First-principles data

cubic CaLaNi4 in #216 by r2SCAN+rVV10 => magnetic moment 0.0 μ_B/atom
Mg2Ni5CuB in P4/mmm by r²SCAN => magnetic moment 0.0 μ_B/atom
rhombohedral Cd3(PO4)2 in #166 by r²SCAN => magnetic moment 0.0 μ_B/atom
orthorhombic NbGaB in #63 by r²SCAN => magnetic moment 0.0 μ_B/atom
rhombohedral Ca2NdNbO6 in #146 by r²SCAN (remark: 4f moments left out) => magnetic moment 0.0 μ_B/atom
orthorhombic ZrIr2 in #62 by r²SCAN => magnetic moment 0.0 μ_B/atom
orthorhombic LiCaFe4P4 in #65 by r²SCAN => magnetic moment 0.0 μ_B/atom
tetragonal KIr2B2H in #123 by r²SCAN => magnetic moment 0.0 μ_B/atom
tetragonal RbLaMo2O8 in #82 by r²SCAN => magnetic moment 0.0 μ_B/atom
orthorhombic Ga4SbAs3 in #17 by r2SCAN+rVV10 => magnetic moment 0.0 μ_B/atom
hexagonal K2ZrO3 in #193 by r²SCAN => magnetic moment 0.0 μ_B/atom
tetragonal VMo3As in #129 by r²SCAN => magnetic moment 0.0 μ_B/atom
tetragonal HfPSe in #129 by r²SCAN => magnetic moment 0.0 μ_B/atom
NaYNH in P4/mmm by HSE => magnetic moment 0.0 μ_B/atom
rhombohedral GaAcO3 in #167 by r²SCAN => magnetic moment 0.0 μ_B/atom
monoclinic W2Se3S in #11 by r2SCAN+rVV10 => magnetic moment 0.0 μ_B/atom
Sr3Sn4Se7 in C2 by r2SCAN+rVV10 => magnetic moment 0.0 μ_B/atom
tetragonal YUO4 in #123 by r²SCAN (remark: the magnetic order is undecided) => magnetic moment 0.2 μ_B/atom
cubic Sc3InO in #221 by r²SCAN => magnetic moment 0.0 μ_B/atom
orthorhombic LiSr2Cu3Se4 in #31 by r2SCAN+rVV10 => magnetic moment 0.0 μ_B/atom
monoclinic Li2SnO3 in #12 by r²SCAN => magnetic moment 0.0 μ_B/atom
spinel MgGa2O4 by r²SCAN => magnetic moment 0.0 μ_B/atom
cubic MgInF3 in #221 by r2SCAN+rVV10 => magnetic moment 0.0 μ_B/atom
rhombohedral Ce2Th3N6H2 in #166 by r2SCAN+rVV10 => magnetic moment 0.0 μ_B/atom
hexagonal CsPt2Ag3 in #191 by GGA-PBE => magnetic moment 0.0 μ_B/atom
tetragonal AcCuSi3 in #107 by r²SCAN => magnetic moment 0.0 μ_B/atom
hexagonal LiIr3B4 in #176 by r²SCAN => magnetic moment 0.0 μ_B/atom
cubic LaScAg2 in #225 by GGA-PBE => magnetic moment 0.0 μ_B/atom
hexagonal ZnAl in #194 by r²SCAN => magnetic moment 0.0 μ_B/atom
orthorhombic NaLiMoO4 in #63 by r²SCAN => magnetic moment 0.0 μ_B/atom
monoclinic Rh2ZrTe4 in #12 by r2SCAN+rVV10 => magnetic moment 0.0 μ_B/atom
PtIrCl8 in C2/m by r2SCAN+rVV10 => magnetic moment 0.0 μ_B/atom